First-principles data

| Compound | Symmetry | Method | Remark | Result |
|---|---|---|---|---|
| PdPt4Ag | P4/mmm | DFT-r2SCAN | - | average volume of palladium atoms by Bader partitioning 13.8 Å³; average volume of platinum atoms by Bader partitioning 16.1 Å³; average volume of silver atoms by Bader partitioning 14.7 Å³ |
| MnBaCsO4 | Pnma, orthorhombic | r2SCAN+U | - | Ba quadrupolar coupling constant C_Q (absolute value) 69.1 MHz; Ba NQR frequency ν_NQR (highest line) 35.1 MHz; EFG tensor eigenvalue V_zz for Mn 0.60 ×10²¹ V/m²; electric field gradient asymmetry η at the manganese nucleus 0.46; Mn quadrupolar coupling constant C_Q (absolute value) 4.81 MHz; Mn NQR frequency ν_NQR (highest line) 1.39 MHz |
| Ga2Mg3S6 | R3, rhombohedral | r2SCAN shifted to the HSE06 gap | - | ordinary refractive index at 589 nm 2.18; real part of the refractive index for E ∥ c at 589 nm 2.17 |
| Cu4RhNi4 | I4/mmm, tetragonal | DFT-r2SCAN | - | average volume of nickel atoms by Bader partitioning 11.0 Å³; average volume of rhodium atoms by Bader partitioning 14.5 Å³; average volume of copper atoms by Bader partitioning 10.9 Å³ |
| Bi-II | - | r2SCAN+rVV10 | - | PDOS(E_F) of bismuth 6s orbitals per eV per atom of Bi 0.041; PDOS(E_F) of bismuth 6p orbitals per eV per atom of Bi 0.46 |
| Ga8Ir2Rh | C2/m, monoclinic | DFT-r2SCAN | - | 4d-projected electron count per Rh site in the occupied bands 8.4; band center ε_4d − E_F of occupied Rh states -2.94 eV; 5d-projected electron count per Ir site in the occupied bands 8.0; band center ε_5d − E_F of occupied Ir states -3.37 eV; 4s-projected electron count per Ga site in the occupied bands 1.1; band center ε_4s − E_F of occupied Ga states -6.69 eV |
| FeMn2Ge5 | P-4n2, tetragonal | DFT-r2SCAN | - | mean Bader charge on manganese atoms 0.41 e; mean Bader charge on iron atoms 0.17 e; mean Bader charge on germanium atoms -0.20 e |
| CuNaK2F6 | Fm-3m, cubic | DFT-r2SCAN | - | mean Bader charge on potassium atoms 0.90 e; mean Bader charge on sodium atoms 0.90 e; mean Bader charge on copper atoms 1.75 e; mean Bader charge on fluorine atoms -0.74 e |
| Y8C3OS4 | R-3m, rhombohedral | DFT-r2SCAN | metallic, and in good metals electrons carry most of the heat | B/G 1.41; longitudinal sound velocity 6.64 km s⁻¹; transverse elastic wave velocity v_t 4.01 km s⁻¹; mean sound speed 4.43 km s⁻¹; Debye temperature 498 K; theoretical minimum κ_L 1.2 W m⁻¹ K⁻¹ |
| GaZn2MgBa | Imm2, orthorhombic | DFT-r2SCAN | - | ρλ along the worst axis 17.0 ×10⁻¹⁶ Ω m² |
| CdAs2 | I4122, tetragonal | r2SCAN+rVV10 | - | elastic constant C11 54.3 GPa; elastic constant C12 42.5 GPa; elastic constant C13 37.4 GPa; elastic constant C33 96.4 GPa; elastic constant C44 35.2 GPa; elastic constant C66 35.7 GPa |
| BiBO3 | R-3c, rhombohedral | DFT-r2SCAN | - | average volume of bismuth atoms by Bader partitioning 17.7 Å³; average volume of boron atoms by Bader partitioning 1.7 Å³; average volume of oxygen atoms by Bader partitioning 15.3 Å³ |
| Tl2ReBr2F4 | C2/m | r2SCAN+rVV10 | - | magnitude of the Re spin magnetic moment with spin-orbit coupling 1.38 μ_B |
| CuTiSi | Pnma, orthorhombic | DFT-r2SCAN | - | Im ε_inter at ħω = 0.5 eV 53; Im ε_inter at ħω = 0.75 eV 29; Im ε_inter at ħω = 1 eV 25; Im ε_inter at ħω = 1.25 eV 27; Im ε_inter at ħω = 1.5 eV 26; Im ε_inter at ħω = 2 eV 18 |
| BiAsO3 | P21/c, monoclinic | DFT-r2SCAN | - | computed direct band gap 2.85 eV; bandgap calculated with spin–orbit coupling (SOC) 2.41 eV |
| Ho2SiO4Se | Pbcm | DFT-r2SCAN | - | electron effective mass along a 1.3 m₀; effective electron mass in the c direction 1.4 m₀; electron effective mass along b 2.0 m₀ |